Crystal & Space group & System & Theory & Result \\
\hline
Cs$_{2}$In$_{2}$As$_{2}$O & C2/m, monoclinic & - & r2SCAN & G$_{VRH}$ 17.04 GPa; Young's modulus E in the Hill approximation 41.34 GPa; Poisson's ratio (Voigt–Reuss–Hill average) 0.213; speed of sound (longitudinal, polycrystalline) 3.001 km/s; S-wave velocity of the polycrystalline material 1.812 km/s; Debye temperature Θ$_{D}$ from the average sound velocity 191.4 K \\
AgCu$_{2}$I$_{4}$ & I-4, tetragonal & Br replacing I (Br$_{\mathrm{I}}$), 1 in 20 & r2SCAN & ΔE$_{sub}$ -0.23 eV \\